First-principles data

When the band of the Zr-O stretch of OH bonded to Zr (mixed with the bend of OH bonded to Zr; 2 modes per cell) at the reacting site before the step Zr-O-H* + HfCl4 → Zr-O-HfCl3* + HCl (earlier: ZrCl4 binds at O-H and loses Cl as HCl, then H2O replaces the grafted group's Cl with OH, releasing HCl (three times)) on (101) surface of α-cristobalite SiO2 with 4.9 Q³ silanols/nm² (1.6 nm² supercell) is calculated with r2SCAN+rVV10 (remark: less sure, as it couples to atoms that were held), the relative weight of the specified vibration in the band is 60 %.